crystal & symmetry & case & functional & result \\
\hline
Bi2Se & I41/amd, no. 141 & +1.5% uniaxial strain along [001], other dimensions held & PBEsol & average distance from each atom to its closest neighbor 2.959 Å; shortest bond length from Bi to its first coordination sphere 2.959 Å; longest Bi bond length in the first coordination shell 3.223 Å \\
Cd4SeTe3 & P3m1, no. 156 & +2% biaxial strain in the (0001) plane, other dimensions held & PBE & average distance from each atom to its closest neighbor 2.832 Å; shortest bond length from Cd to its first coordination sphere 2.712 Å; longest Cd bond length in the first coordination shell 2.898 Å \\
Mg3Zn3S5Se & P3m1 & on the lattice of Cd3Zn3S5Se & PBEsol & average distance from each atom to its closest neighbor 2.399 Å; average of the 4 shortest interatomic distances from the Mg site 2.476 Å \\
Ga5CuS8 & P-42m, no. 111 & on the lattice of CuGa5Se8 & PBEsol & average distance from each atom to its closest neighbor 2.334 Å; average of the 3 shortest interatomic distances from the S site 2.361 Å \\
K2ClBr & R-3m, no. 166 & +1.6% biaxial strain in the (0001) plane, other dimensions held & PBE & average distance from each atom to its closest neighbor 3.280 Å; shortest bond length from Br to its first coordination sphere 3.354 Å; longest Br bond length in the first coordination shell 3.354 Å \\
Ni3Co2Fe5 & P4/mmm, no. 123 & +2.25% shear strain between [001] and [110] & PBEsol & average distance from each atom to its closest neighbor 2.448 Å; shortest bond length from Co to its first coordination sphere 2.434 Å; longest Co bond length in the first coordination shell 2.523 Å \\
MoRu6Si6 & P6/mmm, no. 191 & on the lattice of Ni6MoSi6 & PBE & average distance from each atom to its closest neighbor 2.362 Å; average of the 10 shortest interatomic distances from the Ru site 2.424 Å \\
Sn3HfSe6S2 & - & 2D sheet, -1.5% biaxial strain in its plane & PBEsol & average distance from each atom to its closest neighbor 2.627 Å; thickness between the outermost atoms 3.274 Å; shortest bond length from Sn to its first coordination sphere 2.597 Å; longest Sn bond length in the first coordination shell 2.696 Å \\
Mn2Ir4HgGe & R-3m & on the lattice of Mn2Co4HgGe & PBE & average distance from each atom to its closest neighbor 2.460 Å; avg. 1NN shell distance (Ir site) 2.660 Å \\
NbSeS & - & 2D sheet, on the lattice of MoSeS & PBEsol & average distance from each atom to its closest neighbor 2.468 Å; thickness between the outermost atoms 3.338 Å; average of the 6 shortest interatomic distances from the Nb site 2.492 Å \\
RbBSe3 & P21/c, no. 14 & +1.6% biaxial strain in the (100) plane, other dimensions held & r2SCAN & average distance from each atom to its closest neighbor 2.363 Å; shortest bond length from Se to its first coordination sphere 2.051 Å; longest Se bond length in the first coordination shell 2.091 Å \\
Ru2WTi & P4/mmm, no. 123 & +3% biaxial strain in the (001) plane, other dimensions held & PBEsol & average distance from each atom to its closest neighbor 2.676 Å; shortest bond length from W to its first coordination sphere 2.766 Å; longest W bond length in the first coordination shell 3.274 Å \\
Ni3CoSi4 & R3, no. 146 & +3% biaxial strain in the (0001) plane, other dimensions held & PBE & average distance from each atom to its closest neighbor 2.392 Å; shortest bond length from Ni to its first coordination sphere 2.412 Å; longest Ni bond length in the first coordination shell 2.846 Å \\
NiCoSi4 & P4/mmm, no. 123 & +2% biaxial strain in the (001) plane, other dimensions held & PBEsol & average distance from each atom to its closest neighbor 2.333 Å; shortest bond length from Co to its first coordination sphere 2.328 Å; longest Co bond length in the first coordination shell 2.328 Å \\
rock-salt indium(III) nitride & Fm-3m, no. 225 & on the lattice of HfN & PBE & average distance from each atom to its closest neighbor 2.274 Å; average of the 6 shortest interatomic distances from the In site 2.274 Å \\
NiPt5Ge3Si & Amm2, no. 38 & +0.75% shear strain between [010] and [100] & PBEsol & average distance from each atom to its closest neighbor 2.462 Å; shortest bond length from Pt to its first coordination sphere 2.409 Å; longest Pt bond length in the first coordination shell 2.979 Å \\
copper gallium disulfide (CuGaS2) & P4/mmm, no. 123 & -2.4% uniaxial strain along [001], other dimensions held & PBE+D3(BJ) & average distance from each atom to its closest neighbor 2.410 Å; shortest bond length from Cu to its first coordination sphere 2.410 Å; longest Cu bond length in the first coordination shell 2.507 Å \\
cerium(IV) germanate (CeGeO4) & C2/c, no. 15 & on the lattice of CeHfO4 & PBEsol & average distance from each atom to its closest neighbor 1.887 Å; average of the 6 shortest interatomic distances from the Ge site 2.118 Å \\
PbCs2Se3 & C2/m, no. 12 & on the lattice of Cs2SnSe3 & r2SCAN & average distance from each atom to its closest neighbor 2.925 Å; average of the 4 shortest interatomic distances from the Pb site 2.637 Å \\
IrCuAl & P3m1 & on the lattice of CoCuAl & PBEsol & average distance from each atom to its closest neighbor 2.457 Å; average of the 12 shortest interatomic distances from the Ir site 2.585 Å \\
MnVO4 & P21/c & +2.4% biaxial strain in the (010) plane, other dimensions held & PBE & average distance from each atom to its closest neighbor 1.911 Å; shortest bond length from O to its first coordination sphere 1.884 Å; longest O bond length in the first coordination shell 2.030 Å \\
BiInSe & P3m1, no. 156 & +1.6% biaxial strain in the (0001) plane, other dimensions held & PBE+D3(BJ) & average distance from each atom to its closest neighbor 2.987 Å; shortest bond length from In to its first coordination sphere 2.823 Å; longest In bond length in the first coordination shell 3.225 Å \\
PbCdSeTe & Pmm2, no. 25 & on the lattice of CdHgSeTe & PBE & average distance from each atom to its closest neighbor 2.695 Å; average of the 4 shortest interatomic distances from the Pb site 2.923 Å \\
Sn8C7Ge & P3m1, no. 156 & +1.6% biaxial strain in the (0001) plane, other dimensions held & rev-vdW-DF2 & average distance from each atom to its closest neighbor 2.239 Å; shortest bond length from C to its first coordination sphere 2.206 Å; longest C bond length in the first coordination shell 2.247 Å \\
GdFeO3-type SRO & - & +1.5% shear strain between [010] and [001] & PBEsol & average distance from each atom to its closest neighbor 2.081 Å; shortest bond length from Ru to its first coordination sphere 1.982 Å; longest Ru bond length in the first coordination shell 1.987 Å \\
ilmenite CdTiO3 & R-3 & +2% biaxial strain in the (0001) plane, other dimensions held & PBEsol & average distance from each atom to its closest neighbor 1.970 Å; shortest bond length from Cd to its first coordination sphere 2.254 Å; longest Cd bond length in the first coordination shell 2.450 Å \\
Cs2GeBrI5 & I4mm, no. 107 & on the lattice of Cs2SnBrI5 & PBEsol & average distance from each atom to its closest neighbor 2.993 Å; average of the 6 shortest interatomic distances from the Ge site 2.724 Å \\
Hf3TiSe8 & - & sheet, +1% uniaxial strain in its plane, at right angles to a shortest lattice vector, other dimensions held & PBE & average distance from each atom to its closest neighbor 2.640 Å; thickness between the outermost atoms 3.179 Å; shortest bond length from Hf to its first coordination sphere 2.686 Å; longest Hf bond length in the first coordination shell 2.694 Å \\
Sn2Si3 & C2/m & +1.2% shear strain between [001] and [010] & r2SCAN & average distance from each atom to its closest neighbor 2.453 Å; shortest bond length from Sn to its first coordination sphere 2.570 Å; longest Sn bond length in the first coordination shell 2.798 Å \\
Pd2PtFe9 & Cmmm, no. 65 & +1.8% shear strain between [100] and [010] & PBEsol & average distance from each atom to its closest neighbor 2.579 Å; shortest bond length from Pt to its first coordination sphere 2.584 Å; longest Pt bond length in the first coordination shell 2.615 Å \\
NaLi4F5 & I4/mmm, no. 139 & +3.38% shear strain between [001] and [100] & PBEsol & average distance from each atom to its closest neighbor 1.969 Å; shortest bond length from Li to its first coordination sphere 1.928 Å; longest Li bond length in the first coordination shell 2.222 Å \\
GeSnSe4 & - & 2D sheet, +0.8% biaxial strain in its plane & LDA & average distance from each atom to its closest neighbor 2.577 Å; thickness between the outermost atoms 3.083 Å; shortest bond length from Sn to its first coordination sphere 2.671 Å; longest Sn bond length in the first coordination shell 2.680 Å \\